Simulation summary

compound & case & method & directionally averaged κ_L at 300 K from the r2SCAN phonon BTE with one element's mass altered [W m⁻¹ K⁻¹] & lattice thermal conductivity along the most conductive direction at 300 K (BTE, r2SCAN, atomic mass of one element changed) [W m⁻¹ K⁻¹] & lowest directional κ_L at 300 K (r2SCAN, phonon BTE, mass of one element altered) [W m⁻¹ K⁻¹] & lattice thermal conductivity anisotropy κ_max/κ_min at 300 K with one element's mass changed (BTE, r2SCAN) & mean phonon thermal conductivity of the isotopically pure crystal at 300 K from the Boltzmann transport equation in r2SCAN, with the mass of one element altered [W m⁻¹ K⁻¹] & mean phonon Γ/ω at 300 K (r2SCAN BTE, atomic mass of one species altered) [%] \\
\hline
margarosanite (PbCa2Si3O9) & temperature: 300, mass of: Pb, mass: 137.3 & Boltzmann equation in r2SCAN, with Pb's mass set to 137.3 & 2.01 & 2.55 & 1.65 & 1.54 & 2.02 & 2.47 \\